DFT results

Compound, System, Method, Remark, Result
"gallium zinc oxide (amorphous, 1 Ga per 1 Zn)", "O atom (bonded to 2 Ga and 1 Zn; 2.70 Å from the defect) at an O vacancy (charge 0; the missing O was bonded to 2 Ga and 1 Zn; nearest metals Ga at 1.2 Å, Ga at 1.6 Å, Zn at 2.1 Å, Zn at 2.8 Å and Ga at 3.2 Å)", LAK on r2SCAN geometries, "such values missed their lab check; a learned potential made the glass; the sign means little, as η is near 1", ¹⁷O C_Q -4.01 MHz
amorphous In-Ga-Zn oxide (In:Ga:Zn = 3:2:1), "O atom (bonded to 2 In and 1 Ga; 3.57 Å from the defect) at an O vacancy holding one H (charge +1; as H on metal; the missing O was bonded to 3 In; nearest metals In at 2.0 Å, In at 2.5 Å, In at 3.2 Å, In at 3.3 Å and Ga at 3.5 Å)", HSE06 on r2SCAN geometries, such values missed their lab check; a learned potential made the glass, ¹⁷O C_Q 4.03 MHz
"indium zinc oxide (amorphous, 5 In per 1 Zn)", "O atom (bonded to 3 In and 1 Zn at 1.97 to 2.39 Å), no defects, quench #3", DFT (r2SCAN), such values missed their lab check; a learned potential made the glass, ¹⁷O C_Q -2.33 MHz; EFG asymmetry parameter η 0.30
amorphous InGaZnO_x (In/Ga/Zn molar ratio 4/1/1), "O atom (bonded to 3 In and 2 Zn at 2.05 to 2.61 Å), no defects, quench #5", DFT (r2SCAN), such values missed their lab check; a learned potential made the glass, ¹⁷O C_Q -1.86 MHz; EFG asymmetry parameter η 0.89
amorphous InGaZnO_x (In/Ga/Zn molar ratio 3/1/2), "O atom (bonded to 1 In, 1 Ga and 2 Zn; 2.72 Å from the defect) at an O vacancy holding one H (charge -1; as H on metal; the missing O was bonded to 1 In and 3 Zn; nearest metals Zn at 1.7 Å, Zn at 1.9 Å, In at 2.0 Å, Zn at 2.1 Å and Zn at 3.3 Å)", LAK on r2SCAN geometries, "such values missed their lab check; a learned potential made the glass; it may ionize in a larger cell; metals trap two of the electrons, and in HSE06 such forms are almost never as stable as charge +1", ¹⁷O C_Q 2.16 MHz
amorphous InGaZnO_x (In/Ga/Zn molar ratio 1/1/2), "O atom (bonded to 1 Ga and 2 Zn; 3.75 Å from the defect) at an O vacancy with one H 4.8 Å away (charge -1; as H on metal; the missing O was bonded to 1 In and 2 Zn; the metals nearest to the vacant site are In at 1.4 Å, Zn at 2.0 Å, Zn at 2.5 Å, Zn at 3.1 Å and Zn at 3.3 Å)", DFT (r2SCAN), "such values missed their lab check; a learned potential made the glass; metals trap two of the electrons, and in HSE06 such forms are almost never as stable as charge +1", ¹⁷O C_Q 4.95 MHz; EFG asymmetry parameter η 0.48
"indium gallium oxide (amorphous, 1 In per 5 Ga)", "O atom (bonded to 3 Ga at 1.87 to 2.05 Å), no defects, quench #8", DFT (r2SCAN), such values missed their lab check; a learned potential made the glass, ¹⁷O C_Q 4.77 MHz; EFG asymmetry parameter η 0.65
amorphous InGaZnO_x (In/Ga/Zn molar ratio 1/3/2), "O atom (bonded to 2 Ga and 1 Zn; 3.09 Å from the defect) at an O vacancy with one H 3.9 Å away (charge -1; as H on metal; the missing O was bonded to 1 Ga and 3 Zn; the metals nearest to the vacant site are Ga at 1.6 Å, Zn at 1.6 Å, Ga at 2.0 Å, Ga at 3.2 Å and Ga at 3.3 Å)", DFT (r2SCAN), "such values missed their lab check; a learned potential made the glass; it may ionize in a larger cell; metals trap two of the electrons, and in HSE06 such forms are almost never as stable as charge +1", ¹⁷O C_Q 4.11 MHz; EFG asymmetry parameter η 0.45
"gallium zinc oxide (amorphous, 5 Ga per 1 Zn)", "O atom (bonded to 3 Ga; 2.45 Å from the defect) at an O vacancy (charge +2; the missing O was bonded to 3 Ga; nearest metals Ga at 1.8 Å, Ga at 1.9 Å, Ga at 2.6 Å, Ga at 3.2 Å and Ga at 3.3 Å)", LAK on r2SCAN geometries, such values missed their lab check; a learned potential made the glass; includes a lasting rearrangement of the glass, ¹⁷O C_Q 6.27 MHz
"gallium zinc oxide (amorphous, 2 Ga per 1 Zn)", "O atom (bonded to 2 Ga and 1 Zn; 2.77 Å from the defect) at an O vacancy (charge +2; the missing O was bonded to 2 Ga and 1 Zn; nearest metals Ga at 1.9 Å, Ga at 2.2 Å, Zn at 2.5 Å, Ga at 3.4 Å and Ga at 3.5 Å)", LAK on r2SCAN geometries, such values missed their lab check; a learned potential made the glass, ¹⁷O C_Q 4.36 MHz
"indium gallium oxide (amorphous, 3 In per 1 Ga)", "O atom (bonded to 3 In and 1 Ga; 3.47 Å from the defect) at an O vacancy holding one H (charge -1; as H on metal; the missing O was bonded to 4 In; nearest metals In at 1.7 Å, In at 2.3 Å, In at 2.4 Å, In at 2.7 Å and In at 3.2 Å)", HSE06 on r2SCAN geometries, "such values missed their lab check; a learned potential made the glass; it may ionize in a larger cell; metals trap two of the electrons, and in HSE06 such forms are almost never as stable as charge +1", ¹⁷O C_Q -2.12 MHz
amorphous Ga-Zn oxide (Ga:Zn = 1:2), "O atom (bonded to 1 Ga and 2 Zn at 1.81 to 1.92 Å), defect-free, quenched sample 6", DFT (r2SCAN), such values missed their lab check; a learned potential made the glass, ¹⁷O C_Q 5.63 MHz; EFG asymmetry parameter η 0.39